{"compound": "gas-phase reaction BCl2(NMe2) → BHCl2 + MeN=CH2", "method": "ωB97M-V//PBE0-D3(BJ)", "remark": "not checked against measurements", "ΔH‡_298K for a single step [kJ mol⁻¹]": 270.0, "Gibbs activation energy of the one-step reaction at 298 K and 1 bar [kJ mol⁻¹]": 269, "Gibbs activation energy of the one-step reaction at 500 K and 1 bar [kJ mol⁻¹]": 269, "Gibbs activation energy of the one-step reaction at 700 K and 1 bar [kJ mol⁻¹]": 269}